Calculated properties

| Compound | Symmetry | System | Functional | Remark | Result |
|---|---|---|---|---|---|
| Cd4MgTe2Se3 | P1 | - | DD-RSH-CAM | - | calculated electronic band gap 2.03 eV |
| RbK3AuICl2 | Pm | - | PBEsol | - | Hill shear modulus 7.27 GPa; VRH-averaged elastic modulus E 18.70 GPa; highest zone-center phonon frequency of the computed cell 143.3 cm-1; excess enthalpy over a mechanical mixture of P2/m Rb4AuICl2 and P2/m K4AuICl2 3.813 meV atom⁻¹; Hill-averaged Poisson ratio 0.285; speed of sound (longitudinal, polycrystalline) 2.654 km s⁻¹ |
| GeSn6C | P3m1 | +2.4% equibiaxial strain in (0001), other strain components zero | PBEsol | - | lowest zone-center optical phonon frequency (negative if imaginary) 27.22 cm-1 |
| BiLaCs2S4 | P2/m | in the Cs2LaBiSe4 lattice | PBEsol+D3(BJ) | - | calculated lowest direct band-gap energy E_dir 2.079 eV |
| 312 MAX phase Ti3C2Sn | - | - | r2SCAN | - | density of states within about 0.4 eV of the Fermi energy 0.326 states/eV per atom |
| LaYCN2O2 | P3m1 | - | r2SCAN | without LO-TO splitting | highest Γ-point phonon frequency 2113 cm-1 |
| ZrSn6 | Fm-3m | - | PBEsol | - | volume per atom 26.1 Å^3/atom |
| La2GeMoO8 | I-4 | - | r2SCAN | - | heat of formation -2.87 eV/atom |